First-principles data

crystal, space group, system, theory, result
diamond cubic Si, Fd-3m, Te on Si's site next to interstitial N, HSE06 hybrid DFT, association energy for Te(Si)⁺ + N(i)⁰ -> (Te(Si)-N(i))⁺ (energy cost of separating the pair) 1.68 eV
Sc3Ge7, Cmmm, "(010) facet, Sc-terminated, with Ge beneath and, on the other side, terminated by 2 Ge, with ScGe beneath", r2SCAN meta-GGA, "average surface energy 0.85 J/m^2; average of the principal surface stresses (mean of both faces, tension positive) 0.3 N/m"
In3GaP4, P-43m, "C on P's site, in the growth that favours it most", r²SCAN with HSE06 band edges, defect formation energy at mid-gap 2.23 eV
BaLaBi2S6, P2_1/c, "(010) facet, terminated by 2 S, with LaBi beneath, from the bulk band edges", r²SCAN+rVV10, IP 4.99 eV